crystal & system & functional & remark & ⁶⁷Zn quadrupolar coupling constant C_Q [MHz] \\
\hline
amorphous InGaZnO4 & Zn atom (bonded to 4 O; 3.41 Å from the defect) at interstitial H (charge -1; as a hydroxyl; nearest metals Zn at 2.4 Å, Ga at 2.7 Å, In at 2.8 Å, In at 2.9 Å and Zn at 3.3 Å) & LAK on r2SCAN geometries & such values missed their lab check; a learned potential made the glass; metals trap two of the electrons, and in HSE06 such forms are almost never as stable as charge +1; includes a lasting rearrangement of the glass & -15.4 \\